Cd4Se3O (No. 215) by AK13 => hole conductivity effective mass (directional harmonic mean) 0.418 m_e
Rb2KIrO6 (No. 225) by MS0 (remark: doubtful) => hole conductivity effective mass (directional harmonic mean) 4.438 m_e
Mg2Ga2Se5 (No. 164) by rev-vdW-DF2 => hole conductivity effective mass (directional harmonic mean) 0.416 m_e, modulus of rigidity (Hill average) 20.13 GPa, Hill Young's modulus EH 51.46 GPa, single-crystal elastic constant C11 86.43 GPa, single-crystal elastic constant C12 34.00 GPa
ordered BeCl1.5I0.5 (No. 8) by DFT (LDA) (remark: doubtful) => hole conductivity effective mass (directional harmonic mean) 3.482 m_e
CsRbThBaS4 (No. 10) by DFT (PBEsol) (remark: doubtful) => hole conductivity effective mass (directional harmonic mean) 0.828 m_e
Pb2Zn3STe4 (No. 160) by DFT (r2SCAN) => hole conductivity effective mass (directional harmonic mean) 0.335 m_e
ZnInGaTe2S2 (No. 1) by SOGGA => hole conductivity effective mass (directional harmonic mean) 0.218 m_e, mixing energy relative to ZnInGaTe4 and ZnInGaS4 in the I-4 structure 20.97 meV atom⁻¹
LaInF6 (R-3) by MGGAC (remark: doubtful) => hole conductivity effective mass (directional harmonic mean) 1.516 m_e
CsZnInBr4Cl2 (No. 5) by DFT (r2SCAN) (remark: doubtful) => hole conductivity effective mass (directional harmonic mean) 3.258 m_e
SrLiSb (No. 187) by DFT (r2SCAN) => hole conductivity effective mass (directional harmonic mean) 0.419 m_e
InGeBiS (No. 156) by PBEsol+D3(BJ) => hole conductivity effective mass (directional harmonic mean) 0.226 m_e
Al4PAs2Sb (R3m) by SOGGA (remark: doubtful: the gap is so narrow that the bands may be inverted) => hole conductivity effective mass (directional harmonic mean) 0.262 m_e
CsCuS (No. 194) by DFT (PBEsol) (remark: doubtful: the gap is so narrow that the bands may be inverted) => hole conductivity effective mass (directional harmonic mean) 0.279 m_e
Fr2MnCl6 (No. 225) by DFT (PBEsol) (remark: doubtful) => hole conductivity effective mass (directional harmonic mean) 2.684 m_e
ordered Mg0.8Zn0.2O (No. 139) by DFT (r2SCAN) => hole conductivity effective mass (directional harmonic mean) 0.844 m_e
MgGeSe2 (P-3m1) by HLE17 => hole conductivity effective mass (directional harmonic mean) 0.998 m_e